Simulation summary

compound & functional & remark & result \\
\hline
amorphous SiO$_2$/HfO$_2$ gate stack with 50% Cs–50% Sc oxide dipole layer & r²SCAN & a learned potential made the glass & threshold shift -1.00 V; added thickness 3.02 Å; energy per cation from its crystalline oxide -0.905 eV \\
In$_{0.9375}$Al$_{0.0625}$As$_{0.875}$Sb$_{0.125}$/In$_{0.0625}$Al$_{0.5}$Ga$_{0.4375}$As$_{0.4375}$Sb$_{0.5625}$ heterojunction on a (001) GaSb substrate & HSE06 with spin–orbit coupling & - & electron barrier from the first layer into the second 0.854 eV; hole barrier from the first layer into the second -0.140 eV; calculated first layer's gap 0.250 eV; calculated second layer's gap 0.964 eV \\
P42/m La2Pd2O5(110) on P63/mmc WS2(0001) & r²SCAN+rVV10 with HSE06 band edges & - & valence offset (film less substrate) -0.265 eV; conduction offset (film less substrate) 1.09 eV \\
cubic CoSi$_2$(110) contact to cubic SiGe(110), coincidence cell 2 & r²SCAN+rVV10 with HSE06 band edges & this method failed a lab check: a barrier's change between two metals on one substrate & electron barrier 0.766 eV; hole barrier 0.242 eV \\
FeTi on top of ZrO$_2$ & r²SCAN with HSE06 band edges & a learned potential made the glass; doubtful & hole barrier 4.14 eV \\
rhombohedral NaBiO$_3$(0001)/tetragonal SnO$_2$(101) & r²SCAN+rVV10 with HSE06 band edges & - & valence offset (film less substrate) 0.595 eV; conduction offset (film less substrate) 0.377 eV \\
cubic YZn(100) on a face-centered cubic Pb(100) substrate, coincidence cell 2 & r²SCAN+rVV10 & - & work of separation 2.13 J/m²; shortest distance across 3.36 Å; contact potential -0.708 eV \\
tetragonal FeNi(100) on a cubic perovskite RbCaF$_3$(110) substrate & r²SCAN+rVV10 & this method failed a lab check: work of separation & work of separation 0.943 J/m² \\
rhombohedral B(11-20)/zinc-blende BN(110) & r²SCAN+rVV10 with HSE06 band edges & - & valence offset (film less substrate) 4.88 eV; conduction offset (film less substrate) 1.14 eV \\
InGaAs (In fraction 0.125)/InAlAs (In fraction 0.125) heterojunction on a (001) InP substrate & HSE06 with spin–orbit coupling & - & electron barrier from the first layer into the second 0.587 eV; hole barrier from the first layer into the second 0.475 eV; calculated first layer's gap 0.616 eV; calculated second layer's gap 1.68 eV \\
P63/mmc Sr(10-10) on Fm-3m PbF2(111), fit 2 & r²SCAN+rVV10 with HSE06 band edges & this method failed a lab check: a barrier's change between two metals on one substrate & electron barrier 0.898 eV; hole barrier 4.53 eV \\
P63/mmc C(0001) on P4/nmm SnO(001) & r²SCAN+rVV10 & this method failed a lab check: work of separation & work of separation 0.264 J/m² \\